DFT results

Calculations on a neutral Bi vacancy in tetragonal BiBaLi in P4/nmm (simulation box of 24 atoms) with r²SCAN yield a theoretical gap between filled and empty levels of 0.000 eV and a theoretical widest gap near the Fermi level of 0.203 eV.
With WC, we obtain for a neutral Ge-on-Ti antisite (site 3 of 3) in monoclinic Ti₃GeO₈ in P2 (24-atom supercell, referenced to the pure elements) (remark: doubtful: it includes the strain energy of another functional's geometry) a formation energy of 4.52 eV.